Relaxed structures from a DFT study of an O vacancy near the interface of Al2O3 on Ga-terminated GaAs(001)

They can include metastable forms and reference structures, such as a clean host or a free molecule. Learned potentials proposed many of the starting structures, and made any amorphous part.

A periodic cell (Al56As48Ga56H2O94, charge -1, net moment 1 μB), relaxed in HSE06:
256
Lattice="11.3358 0 0 0 11.3358 0 -0.0466 0.1965 31.2178" pbc="T T T"
Ga 8.587 8.65 0.196
O 1.702 4.042 0.258
Ga 2.577 8.785 0.29
Ga 0.166 11.236 0.313
Ga 5.261 0.483 0.516
Ga 2.914 2.965 1.056
As 9.65 4.303 1.31
As 6.866 7.231 1.307
As 1.243 7.125 1.492
As 4.093 10.063 1.715
As 9.886 10.072 1.694
As 6.963 1.572 1.803
As 4.483 4.592 1.779
As 1.323 1.376 1.898
Ga 8.323 5.83 2.778
Ga 11.146 3.031 2.902
Ga 5.675 8.6 2.945
Ga 2.752 5.787 2.997
Ga 11.25 8.542 3.037
Ga 8.445 0.112 3.115
Ga 2.738 0.027 3.287
Ga 5.624 3.008 3.257
As 1.293 4.368 4.405
As 9.775 7.13 4.395
As 4.16 7.259 4.423
As 9.829 1.606 4.468
As 7.091 4.467 4.503
As 6.991 10.024 4.482
As 4.173 1.524 4.59
As 1.286 9.928 4.572
Ga 5.568 5.826 5.849
Ga 11.229 5.775 5.844
Ga 11.229 0.129 5.876
Ga 2.697 2.966 5.895
Ga 8.434 2.996 5.915
Ga 2.776 8.584 5.942
Ga 8.419 8.576 5.857
Ga 5.608 0.102 5.951
As 1.315 1.518 7.335
As 7.023 1.555 7.337
As 4.164 4.385 7.29
As 9.857 4.374 7.346
As 1.322 7.17 7.323
As 6.988 7.198 7.328
As 9.828 10.021 7.295
As 4.175 10.021 7.362
Ga 8.437 0.107 8.722
Ga 5.57 2.963 8.728
Ga 2.76 5.779 8.73
Ga 8.409 5.773 8.739
Ga 11.258 8.622 8.73
Ga 2.748 0.103 8.755
Ga 11.241 2.933 8.754
Ga 5.592 8.609 8.766
As 1.349 4.35 10.135
As 4.178 1.523 10.164
As 9.837 1.498 10.191
As 6.996 4.354 10.189
As 4.158 7.203 10.189
As 9.825 7.204 10.154
As 1.342 10.017 10.205
As 7.03 10.038 10.156
Ga 11.279 5.784 11.523
Ga 5.619 0.105 11.569
Ga 11.271 0.109 11.629
Ga 2.735 2.93 11.552
Ga 8.386 2.884 11.602
Ga 5.591 5.803 11.596
Ga 8.421 8.62 11.586
Ga 2.757 8.604 11.655
As 9.883 4.327 12.911
As 4.135 4.357 12.948
As 1.366 1.544 13.044
As 1.313 7.137 13.041
As 6.974 7.264 13.035
As 4.242 10.048 13.029
As 9.865 9.986 13.04
As 6.979 1.472 13.091
Ga 8.477 5.77 14.236
Ga 2.871 0.169 14.428
Ga 5.476 2.955 14.397
Ga 11.265 2.994 14.428
Ga 2.763 5.713 14.439
Ga 11.296 8.598 14.488
Ga 8.422 11.326 14.48
Ga 5.537 8.623 14.578
As 6.988 4.445 15.581
As 9.864 1.494 15.798
As 9.83 7.05 15.827
As 1.574 9.969 15.781
As 4 7.201 15.895
As 4.113 1.647 15.994
As 1.353 4.316 15.959
As 7.081 9.961 16.078
Ga 8.214 2.89 16.901
Ga 0.217 0.194 16.98
Ga 5.621 5.829 17.047
Ga 5.809 0.396 17.232
Ga 0.157 5.976 17.328
Ga 8.203 8.032 17.346
Ga 2.381 2.72 17.606
Ga 2.652 8.574 17.681
O 6.988 1.777 17.904
O 0.908 7.675 17.915
O 6.667 7.166 17.965
H 5.028 4.764 18.053
O 1.291 1.232 18.192
O 11.173 10.406 18.44
O 8.706 3.678 18.473
O 4.313 8.382 18.665
O 4.802 11.211 18.705
Al 11.11 8.699 18.816
O 11.252 5.075 18.932
O 9.43 8.012 18.866
O 2.827 3.875 19.016
O 2.324 9.974 19.226
Al 7.55 2.429 19.512
Al 5.822 7.608 19.555
Al 1.128 11.285 19.555
Al 10.028 3.868 19.693
Al 4.019 9.735 19.806
Al 5.219 0.768 20.121
O 6.39 3.771 20.099
Al 4.394 4.03 20.087
Al 1.381 4.742 20.127
O 4.937 6.051 20.234
O 6.928 0.738 20.333
O 9.137 2.294 20.324
O 1.896 6.577 20.301
O 0.345 3.161 20.355
O 7.355 6.897 20.414
O 6.079 9.287 20.468
Al 8.893 7.681 20.586
O -0.012 8.58 20.592
O 4.362 2.213 20.698
Al 7.232 5.19 20.835
O 10.908 11.271 20.79
O 9.046 4.899 20.88
O 1.867 0.877 21.003
Al 3.482 6.673 21.057
O 8.749 9.359 21.12
O 3.84 8.427 21.183
Al 7.341 10.488 21.222
O 4.286 11.003 21.197
O 3.113 4.641 21.29
Al 9.745 1.114 21.367
Al 0.584 7.059 21.42
Al 10.418 9.785 21.596
Al 0.906 2.196 21.668
O 0.311 5.281 21.654
Al 3.397 1.174 21.834
O 9.901 7.126 22.056
O 8.573 0.231 22.238
Al 5.04 9.25 22.26
Al 10.001 5.254 22.405
O 10.777 1.845 22.624
O 6.764 5.198 22.555
O 2.181 2.72 22.816
O 3.565 6.534 22.93
O 6.485 10.307 22.858
Al 3.017 4.454 23.04
O 1.071 7.669 23.024
O 6.047 7.853 23.073
O 6.686 2.115 23.296
O 9.03 3.855 23.338
O 10.774 9.668 23.324
Al 5.398 6.167 23.365
O 4.005 0.845 23.473
Al 7.241 3.799 23.56
O 3.736 9.392 23.611
O 4.652 4.356 23.658
Al 7.677 0.332 23.773
Al 10.664 7.609 23.839
Al 2.665 7.906 23.799
Al 9.851 2.453 24.011
O 10.657 5.813 24.032
Al 7.153 8.847 24.113
O 1.507 0.66 24.266
Al 5.353 1.609 24.302
Al 0.403 10.636 24.476
Al 3.099 10.882 24.466
Al 1.548 2.55 24.609
O 2.063 4.414 24.554
O 8.261 10.173 24.582
O 8.793 7.798 24.692
O 8.78 1.377 24.833
O 11.175 3.082 24.958
O 1.789 9.678 25.044
O 5.268 6.267 25.12
O 6.438 0.478 25.221
O 6.832 4.225 25.206
Al 10.874 4.8 25.416
O 4.689 2.632 25.547
Al 5.027 4.433 25.457
O 2.343 7.174 25.477
Al 9.498 9.364 25.518
O 11.046 8.162 25.573
O 6.119 8.941 25.645
O 10.633 10.753 25.817
O 4.005 11.375 25.949
Al 2.254 5.448 25.989
O 9.409 5.141 26.343
Al 1.348 8.448 26.251
Al 7.816 1.126 26.426
O 2.032 2.278 26.362
Al 5.862 7.32 26.363
Al 5.663 10.511 26.393
Al 8.962 7.087 26.532
Al 3.702 1.706 26.616
O 3.729 4.839 26.709
O 0.659 5.219 26.728
Al 7.624 4.559 26.802
O 7.338 6.496 26.827
O 7.942 2.756 27.024
O 8.887 8.893 27.101
Al 10.555 11.075 27.542
O 4.613 7.201 27.608
O 6.67 11.478 27.624
O 9.091 0.651 27.732
Al 0.866 2.302 27.768
O 6.058 4.466 27.828
O 2.105 8.977 27.796
O 4.833 9.819 27.878
O 0.718 0.552 28.006
O 10.675 3.15 27.998
O 9.953 6.916 28.013
Al 10.377 5.169 28.127
O 4.336 1.663 28.231
Al 4.571 5.474 28.247
Al 9.012 2.612 28.425
Al 3.76 8.52 28.395
O 11.023 9.69 28.497
O 8.597 4.513 28.688
Al 9.648 8.552 28.804
Al 4.854 11.321 28.778
Al 1.409 10.354 28.923
O 1.91 2.876 29.07
Al 7.69 11.426 29.243
O 3.031 11.258 29.288
Al 6.905 4.716 29.442
O 3.18 5.415 29.362
Al 3.125 1.696 29.559
O 0.133 5.357 29.565
O 5.663 5.925 29.732
O 8.422 9.817 29.699
O 8.292 1.755 29.82
Al 1.716 4.564 29.826
O 3.585 8.23 30.111
O 6.001 11.421 30.101
H 10.883 0.891 30.314
O 9.776 7.729 30.483
O 1.223 10.082 30.689
Ga 4.289 6.42 30.912
O 3.921 1.961 31.066
Ga 7.708 3.157 31.204
Ga 10.811 6.242 31.167

A periodic cell (Al56As48Ga56H2O94, charge -2), relaxed in HSE06:
256
Lattice="11.3358 0 0 0 11.3358 0 -0.0466 0.1965 31.2178" pbc="T T T"
Ga 4.68 6.498 0.073
O 1.817 4.123 0.209
Ga 8.628 8.672 0.212
Ga 2.578 8.766 0.272
Ga 0.162 11.268 0.334
Ga 5.245 0.472 0.523
Ga 2.963 3.005 1.024
As 9.659 4.274 1.331
As 6.981 7.235 1.401
As 1.254 7.11 1.496
As 4.079 10.054 1.731
As 9.906 10.08 1.728
As 6.965 1.542 1.817
As 1.365 1.413 1.888
As 4.565 4.503 1.882
Ga 8.397 5.792 2.839
Ga 11.171 3.024 2.917
Ga 2.792 5.756 2.972
Ga 11.269 8.518 3.038
Ga 5.673 8.607 2.957
Ga 8.448 0.099 3.13
Ga 2.752 0.042 3.289
Ga 5.629 2.94 3.328
As 1.318 4.365 4.422
As 9.816 7.12 4.445
As 4.176 7.241 4.427
As 9.847 1.593 4.481
As 7.117 4.429 4.534
As 7.006 10.006 4.509
As 1.302 9.927 4.569
As 4.185 1.481 4.657
Ga 5.59 5.809 5.848
Ga 11.246 0.115 5.88
Ga 2.71 2.959 5.911
Ga 8.468 2.985 5.94
Ga 11.27 5.765 5.873
Ga 2.795 8.579 5.934
Ga 8.438 8.561 5.877
Ga 5.63 0.068 5.99
As 4.183 4.378 7.304
As 1.354 7.169 7.343
As 7.002 7.181 7.343
As 9.846 10.012 7.311
As 1.328 1.505 7.351
As 7.047 1.542 7.358
As 9.887 4.363 7.372
As 4.19 9.995 7.389
Ga 8.458 0.098 8.736
Ga 5.59 2.954 8.734
Ga 2.787 5.774 8.742
Ga 8.428 5.761 8.748
Ga 11.279 8.614 8.738
Ga 2.764 0.092 8.763
Ga 11.262 2.919 8.771
Ga 5.608 8.587 8.783
As 1.37 4.344 10.146
As 4.195 1.515 10.171
As 9.854 1.488 10.209
As 7.013 4.345 10.201
As 4.176 7.192 10.214
As 9.842 7.197 10.163
As 1.358 10.01 10.218
As 7.046 10.028 10.166
Ga 11.295 5.777 11.526
Ga 5.635 0.097 11.573
Ga 11.289 0.102 11.639
Ga 2.754 2.924 11.556
Ga 8.4 2.876 11.611
Ga 5.611 5.793 11.607
Ga 8.438 8.613 11.592
Ga 2.772 8.598 11.665
As 9.898 4.323 12.915
As 4.15 4.35 12.954
As 1.325 7.131 13.048
As 6.99 7.261 13.041
As 4.256 10.045 13.036
As 9.879 9.98 13.049
As 1.382 1.54 13.05
As 6.991 1.466 13.098
Ga 8.492 5.768 14.236
Ga 2.889 0.17 14.432
Ga 5.489 2.951 14.4
Ga 11.279 2.991 14.429
Ga 2.778 5.709 14.439
Ga 11.307 8.592 14.493
Ga 8.434 11.321 14.484
Ga 5.548 8.617 14.582
As 6.998 4.447 15.578
As 9.876 1.494 15.796
As 9.835 7.05 15.829
As 1.586 9.97 15.78
As 4.004 7.2 15.893
As 4.121 1.653 15.996
As 1.361 4.318 15.959
As 7.089 9.96 16.08
Ga 8.227 2.895 16.894
Ga 0.228 0.195 16.976
Ga 5.623 5.827 17.043
Ga 5.822 0.403 17.225
Ga 0.164 5.979 17.326
Ga 8.203 8.029 17.346
Ga 2.384 2.727 17.611
Ga 2.65 8.588 17.685
O 7.002 1.783 17.89
O 0.908 7.68 17.909
H 5.03 4.754 18.036
O 6.665 7.165 17.958
O 1.295 1.236 18.189
O 11.177 10.406 18.43
O 8.715 3.69 18.461
O 4.317 8.398 18.641
O 4.804 11.229 18.689
Al 11.107 8.7 18.811
O 11.258 5.079 18.925
O 9.428 8.008 18.859
O 2.828 3.89 19.011
O 2.329 9.983 19.22
Al 7.552 2.436 19.504
Al 5.812 7.615 19.548
Al 1.128 11.29 19.557
Al 10.034 3.874 19.687
Al 4.034 9.748 19.793
Al 5.216 0.786 20.109
O 6.394 3.78 20.084
Al 4.388 4.051 20.088
Al 1.382 4.752 20.133
O 4.917 6.049 20.216
O 6.926 0.755 20.315
O 9.143 2.298 20.306
O 0.349 3.167 20.349
O 1.89 6.589 20.298
O 7.343 6.9 20.404
O 6.084 9.304 20.434
Al 8.881 7.684 20.581
O -0.016 8.586 20.583
O 4.357 2.231 20.682
Al 7.236 5.192 20.828
O 10.906 11.277 20.772
O 9.046 4.906 20.863
O 1.864 0.888 20.997
Al 3.474 6.684 21.059
O 8.744 9.367 21.097
O 3.864 8.432 21.154
Al 7.338 10.5 21.207
O 4.282 11.019 21.173
O 3.097 4.651 21.292
Al 9.747 1.121 21.357
Al 0.574 7.064 21.416
O 0.299 5.287 21.643
Al 10.409 9.793 21.581
Al 0.908 2.209 21.672
Al 3.396 1.19 21.821
O 9.889 7.129 22.043
O 8.569 0.237 22.216
Al 5.045 9.253 22.256
Al 9.99 5.253 22.4
O 6.767 5.206 22.542
O 10.775 1.85 22.612
O 2.179 2.733 22.816
O 6.482 10.321 22.835
O 3.557 6.558 22.922
O 1.056 7.668 23.016
O 6.057 7.865 23.046
Al 3.009 4.474 23.052
O 6.675 2.124 23.281
O 9.021 3.852 23.311
O 10.765 9.68 23.301
O 4.005 0.852 23.446
Al 5.399 6.182 23.354
Al 7.232 3.804 23.555
O 4.655 4.381 23.64
O 3.743 9.399 23.585
Al 7.671 0.337 23.758
Al 10.641 7.603 23.828
Al 2.645 7.929 23.808
Al 9.851 2.462 23.999
O 10.636 5.81 24.022
Al 7.153 8.845 24.115
O 1.505 0.667 24.262
Al 5.346 1.607 24.298
Al 3.099 10.889 24.44
Al 0.399 10.642 24.45
Al 1.548 2.57 24.62
O 2.055 4.427 24.562
O 8.265 10.177 24.561
O 8.775 7.801 24.677
O 8.787 1.374 24.807
O 11.168 3.093 24.946
O 1.782 9.646 24.96
O 5.297 6.294 25.097
O 6.441 0.486 25.2
O 6.835 4.236 25.198
Al 5.036 4.45 25.444
Al 10.867 4.809 25.422
O 4.68 2.64 25.529
O 2.332 7.172 25.472
Al 9.489 9.362 25.514
O 11.021 8.148 25.551
O 6.122 8.957 25.636
O 10.652 10.727 25.811
O 4.003 11.397 25.905
Al 2.255 5.448 26.034
Al 1.319 8.448 26.208
O 9.395 5.145 26.34
Al 7.848 1.116 26.414
O 2.024 2.285 26.367
Al 5.869 7.332 26.36
Al 5.68 10.541 26.395
Al 8.958 7.081 26.535
Al 3.701 1.71 26.61
O 3.766 4.855 26.65
O 0.641 5.225 26.725
Al 7.603 4.559 26.817
O 7.335 6.503 26.831
O 7.914 2.754 27.007
O 8.886 8.89 27.095
Al 10.576 11.076 27.538
O 4.638 7.235 27.607
O 6.782 11.424 27.575
O 9.169 0.724 27.686
O 2.052 9.027 27.71
Al 0.848 2.301 27.78
O 6.026 4.494 27.824
O 4.784 9.864 27.816
O 0.719 0.551 28.014
O 10.655 3.161 27.996
O 9.933 6.91 28.023
Al 10.33 5.152 28.147
O 4.322 1.612 28.227
Al 4.504 5.518 28.277
Al 3.7 8.541 28.306
Al 8.999 2.568 28.4
O 10.997 9.696 28.522
O 8.554 4.499 28.681
Al 9.637 8.547 28.807
Al 4.683 11.243 28.862
O 2.935 5.518 29.014
Al 1.394 10.328 28.969
O 1.877 2.89 29.078
Al 7.615 11.396 29.244
O 2.935 11.322 29.342
Al 6.848 4.691 29.439
Al 3.107 1.751 29.557
O 0.048 5.325 29.607
O 8.395 9.808 29.711
O 8.238 1.721 29.795
Al 1.695 4.63 29.767
O 5.562 5.829 29.809
O 3.479 8.648 29.973
O 5.937 11.38 30.082
H 10.837 0.95 30.373
O 9.776 7.732 30.494
O 1.157 10.095 30.74
O 3.949 1.98 31.05
Ga 7.683 3.131 31.197
Ga 10.797 6.236 31.191

A periodic cell (Al56As48Ga56H2O94, charge +1, net moment 1 μB), relaxed in HSE06:
256
Lattice="11.3358 0 0 0 11.3358 0 -0.0466 0.1965 31.2178" pbc="T T T"
Ga 8.006 2.898 0.196
Ga 8.65 8.699 0.176
Ga 2.541 8.839 0.247
O 1.653 4.021 0.304
Ga 5.941 5.337 0.283
Ga 0.109 11.269 0.317
Ga 5.241 0.464 0.489
Ga 2.834 2.868 1.011
As 9.749 4.324 1.355
As 7.038 7.238 1.432
As 1.236 7.164 1.476
As 4.081 10.055 1.709
As 9.881 10.059 1.742
As 6.928 1.511 1.836
As 1.305 1.31 1.945
As 4.384 4.424 1.903
Ga 8.427 5.755 2.919
Ga 11.184 2.958 2.978
Ga 2.692 5.849 3
Ga 5.578 8.588 2.981
Ga 11.274 8.535 3.066
Ga 8.432 0.069 3.164
Ga 5.669 2.962 3.34
Ga 2.768 11.332 3.319
As 1.318 4.349 4.411
As 9.826 7.124 4.441
As 4.152 7.212 4.447
As 9.82 1.566 4.499
As 6.981 9.96 4.488
As 4.182 1.503 4.618
As 7.115 4.432 4.561
As 1.305 9.909 4.595
Ga 11.241 0.099 5.908
Ga 2.714 2.948 5.931
Ga 11.262 5.745 5.888
Ga 5.579 5.8 5.893
Ga 8.426 8.546 5.896
Ga 5.614 0.066 5.973
Ga 8.456 2.953 5.974
Ga 2.776 8.56 5.977
As 1.323 1.499 7.344
As 4.176 4.364 7.311
As 1.339 7.143 7.348
As 6.997 7.175 7.347
As 9.837 9.995 7.308
As 7.029 1.515 7.354
As 9.877 4.349 7.364
As 4.184 9.994 7.372
Ga 8.451 0.08 8.747
Ga 5.583 2.935 8.749
Ga 2.756 0.081 8.769
Ga 11.256 2.91 8.78
Ga 8.423 5.748 8.76
Ga 2.775 5.756 8.762
Ga 5.606 8.595 8.79
Ga 11.27 8.601 8.753
As 1.361 4.327 10.148
As 4.186 1.5 10.163
As 9.847 1.479 10.196
As 7.01 4.331 10.192
As 4.173 7.187 10.194
As 9.838 7.184 10.157
As 1.353 9.999 10.209
As 7.043 10.02 10.169
Ga 11.288 5.766 11.531
Ga 5.634 0.098 11.577
Ga 11.281 0.093 11.636
Ga 2.745 2.9 11.56
Ga 8.398 2.865 11.615
Ga 5.605 5.785 11.599
Ga 8.441 8.601 11.596
Ga 2.777 8.591 11.663
As 4.151 4.328 12.932
As 9.896 4.309 12.91
As 1.371 1.524 13.047
As 1.326 7.126 13.028
As 6.993 7.243 13.024
As 4.256 10.045 13.023
As 9.874 9.98 13.038
As 6.983 1.47 13.094
Ga 8.48 5.742 14.233
Ga 2.884 0.159 14.431
Ga 5.481 2.951 14.414
Ga 11.274 2.979 14.434
Ga 2.758 5.668 14.403
Ga -0.015 8.6 14.473
Ga 8.43 11.328 14.476
Ga 5.594 8.646 14.552
As 6.995 4.433 15.598
As 9.871 1.487 15.793
As 4.075 7.145 15.786
As 9.838 7.061 15.774
As 1.599 9.954 15.784
As 4.107 1.64 15.999
As 1.369 4.307 15.955
As 7.102 9.971 16.074
Ga 8.188 2.841 16.906
Ga 0.219 0.181 16.971
Ga 5.659 5.852 17.063
Ga 5.774 0.363 17.246
Ga 0.132 5.982 17.26
Ga 8.271 8.057 17.334
Ga 2.749 8.392 17.489
Ga 2.365 2.696 17.616
O 6.954 1.747 17.906
O 6.674 7.261 17.897
O 0.982 7.628 17.884
H 4.98 4.869 18.085
O 1.261 1.244 18.191
O 11.124 10.427 18.411
O 8.631 3.655 18.475
O 4.25 8.386 18.662
O 4.733 11.15 18.684
O 11.196 5.055 18.847
O 9.539 8.008 18.795
Al 11.222 8.722 18.771
O 2.781 3.79 19.112
O 2.165 9.974 19.353
Al 7.491 2.424 19.523
Al 5.905 7.738 19.518
Al 1.069 11.333 19.576
Al 9.919 3.913 19.703
Al 3.814 9.656 19.841
Al 1.265 4.739 20.005
Al 5.222 0.597 20.125
Al 4.378 3.77 20.133
O 6.292 3.758 20.083
O 6.925 0.699 20.321
O 5.199 6.213 20.271
O 2.055 6.441 20.272
O 7.45 7.025 20.311
O 9.067 2.34 20.38
O 0.272 3.197 20.372
Al 9.002 7.7 20.533
O 6.085 9.32 20.488
O 0.004 8.527 20.565
O 4.37 2.055 20.688
Al 6.985 5.37 20.721
O 8.959 5.005 20.821
O 10.904 11.288 20.763
O 1.839 0.932 21.023
O 8.801 9.396 21.015
Al 3.655 6.571 21.068
O 3.804 8.378 21.219
Al 7.383 10.472 21.218
O 4.228 10.907 21.225
Al 0.774 7.082 21.323
Al 9.744 1.131 21.352
O 3.482 4.652 21.386
O 0.251 5.388 21.531
Al 10.438 9.787 21.553
Al 0.905 2.263 21.685
Al 3.386 1.09 21.83
O 9.83 7.219 22.129
O 8.601 0.218 22.234
Al 5.047 9.263 22.235
Al 9.936 5.351 22.325
O 6.701 5.224 22.482
O 10.786 1.83 22.626
O 2.155 2.825 22.826
O 6.493 10.326 22.847
O 1.167 7.679 22.949
O 3.627 6.528 22.997
Al 3.104 4.491 23.109
O 6.028 7.876 23.104
O 6.661 2.068 23.19
O 9.039 3.86 23.231
Al 7.24 3.757 23.314
O 10.804 9.666 23.286
O 3.991 0.896 23.486
Al 5.454 6.179 23.463
O 3.757 9.435 23.627
Al 7.645 0.323 23.728
Al 10.82 7.635 23.712
O 4.684 4.424 23.842
Al 2.737 7.929 23.768
Al 9.831 2.467 23.966
O 10.652 5.857 23.976
Al 7.105 8.837 24.181
O 1.49 0.723 24.269
Al 5.36 1.675 24.298
Al 0.38 10.698 24.448
Al 3.083 10.922 24.466
Al 1.513 2.616 24.605
O 2.026 4.464 24.567
O 8.252 10.177 24.575
O 8.762 1.388 24.817
O 8.539 7.783 24.917
O 11.119 3.129 24.954
O 6.921 4.084 24.984
O 1.762 9.724 24.997
O 6.425 0.495 25.206
O 5.569 6.299 25.24
Al 10.819 4.856 25.358
O 2.333 7.203 25.457
O 11.015 8.172 25.471
Al 9.491 9.353 25.482
O 4.764 2.654 25.621
Al 5.17 4.477 25.609
O 6.061 9 25.69
O 10.615 10.764 25.806
Al 2.221 5.477 25.998
O 3.964 11.421 25.96
Al 1.327 8.491 26.185
O 9.28 5.186 26.274
Al 7.835 1.023 26.405
O 2.009 2.328 26.376
Al 5.597 10.569 26.38
Al 7.747 4.234 26.451
Al 5.856 7.439 26.513
Al 3.688 1.755 26.617
Al 8.893 7.184 26.608
O 3.72 4.898 26.694
O 0.567 5.27 26.712
O 7.974 2.645 27.054
O 9.008 9.023 27.152
O 6.178 4.665 27.338
O 7.321 6.924 27.447
Al 10.506 11.003 27.55
O 6.659 11.479 27.615
O 4.566 7.224 27.698
O 2.058 9.031 27.726
O 9.06 0.61 27.85
Al 0.826 2.278 27.765
O 4.798 9.845 27.863
O 0.653 0.541 28
O 10.65 3.187 27.994
O 9.98 6.928 27.995
Al 10.452 5.192 28.101
O 4.327 1.7 28.241
Al 4.393 5.516 28.282
Al 3.683 8.58 28.409
Al 9.002 2.683 28.486
Al 7.137 5.54 28.58
O 11.044 9.691 28.578
O 8.621 4.57 28.717
Al 9.693 8.566 28.815
Al 4.819 11.331 28.775
Al 1.407 10.371 28.923
O 1.812 2.813 29.127
Al 7.682 11.443 29.212
O 3.032 5.311 29.251
O 3.006 11.291 29.271
Al 3.1 1.709 29.541
O 0.101 5.347 29.599
O 5.777 5.653 29.651
O 8.414 9.839 29.739
O 8.229 1.907 29.889
Al 1.67 4.52 29.857
O 3.459 8.469 30.077
O 5.998 11.451 30.084
H 10.747 0.987 30.407
O 9.762 7.713 30.475
O 1.179 10.184 30.716
O 3.9 1.95 31.062
Ga 10.847 6.267 31.157
